Formula & Space group & Case & Functional & Remark & Surface energy per unit area [J/m2] \\
\hline
V$_{3}$Zn$_{2}$N(001) & P4$_{1}$32, #213 & thickness t = 9.7 Å & AM05 & doubtful: it includes the strain energy of another functional's geometry & 3.4 \\
FeRhCo2 & I-4m2 & (100) surface, 3.6 Å film & DFT-PBEsol & - & 2.7 \\
Ir$_{2}$S$_{3}$(010) & Pbcn, #60 & thickness t = 9.0 Å & PET-OMAD-S (machine-learned potential) & - & 1.4 \\
Ca$_{3}$Mg$_{2}$In$_{3}$(100) & Immm, #71 & thickness t = 11.7 Å & PET-OMAD-S (machine-learned potential) & - & 0.8 \\
beta-Co$_{2}$P$_{2}$O$_{7}$(110) & - & thickness t = 15.0 Å & DFT-r2SCAN & doubtful: the cell isn't fully relaxed & 0.5 \\
AgRu(11$\bar{2}$0) & R$\bar{3}$m, #166 & thickness t = 8.1 Å & DFT (LDA) & doubtful: it includes the strain energy of another functional's geometry & 2.1 \\
RuZnO$_{4}$(001) & P2/c, #13 & thickness t = 5.0 Å & DFT (LDA) & doubtful: it includes the strain energy of another functional's geometry & 1.2 \\
SrMgGaGe$_{2}$(100) & I$\bar{4}$m2, #119 & thickness t = 8.6 Å & DFT-PBEsol & - & 0.8 \\
Zr3Ta2AlC2 & P3m1 & (11-20) surface, 6.3 Å film & r2SCAN+SOC & doubtful: it includes the strain energy of another functional's geometry & 2.3 \\
Pt$_{2}$AgTe$_{3}$(0001) & P$\bar{3}$m1, #164 & thickness t = 10.3 Å & MACE-MPA-0 (machine-learned potential) & - & 0.2 \\
InSb(101) & P4$_{2}$/mnm, #136 & thickness t = 12.0 Å & DFT (LDA) & doubtful: it includes the strain energy of another functional's geometry & 0.5 \\
PtSbAs(001) & P2$_{1}$3, #198 & thickness t = 15.6 Å & DFT-HSE06 & doubtful: it includes the strain energy of another functional's geometry & 1.0 \\
BaMg$_{2}$Zn$_{2}$Ge$_{2}$(11$\bar{2}$0) & R$\bar{3}$m, #166 & thickness t = 8.9 Å & DFT-r2SCAN & - & 0.6 \\
HfRhCoGa(110) & F$\bar{4}$3m, #216 & thickness t = 6.5 Å & DFT-r2SCAN & doubtful: it includes the strain energy of another functional's geometry & 2.0 \\
HfTi$_{2}$MoN$_{4}$(11$\bar{2}$0) & P$\bar{3}$m1, #164 & thickness t = 5.9 Å & PET-OMAD-S (machine-learned potential) & doubtful: the cells may differ in a second way, such as a distortion that only some of them made, so their differences needn't come from the stated change & 2.1 \\
LaY$_{4}$Al$_{5}$(101) & P4/mmm, #123 & thickness t = 10.6 Å & DFT-PBEsol & - & 1.4 \\
RuO$_{2}$(100) & C2/m, #12 & thickness t = 13.8 Å & SevenNet-0 (machine-learned potential) & - & 1.0 \\
SrNiH$_{6}$(11$\bar{2}$0) & R$\bar{3}$m, #166 & thickness t = 9.3 Å & DFT-r2SCAN & - & 0.6 \\
TiRhCu(110) & I4mm, #107 & thickness t = 4.4 Å & DFT-HSE06 & doubtful: it includes the strain energy of another functional's geometry & 1.9 \\
Pu2Ni2Sn & P4/mbm & (100) surface, 3.5 Å film & LDA+SOC & not the ground state; doubtful: it includes the strain energy of another functional's geometry & 1.7 \\
PbSn$_{2}$Se$_{2}$Te(11$\bar{2}$0) & P3m1, #156 & thickness t = 4.3 Å & HISS+SOC & doubtful: it includes the strain energy of another functional's geometry & 0.1 \\
cubic F₆NaRh & Fm3̄m & (001) slab, t_film = 8.3 Å & r2SCAN+rVV10 & doubtful: it includes the strain energy of another functional's geometry & 0.1 \\
Ti$_{2}$TaW$_{2}$Mo$_{4}$(001) & C2/m, #12 & thickness t = 13.4 Å & HSE12s & doubtful: it includes the strain energy of another functional's geometry & 2.9 \\
Ti$_{3}$MoPt(001) & Cmcm, #63 & thickness t = 6.6 Å & DFT-HSE06 & doubtful: it includes the strain energy of another functional's geometry & 2.4 \\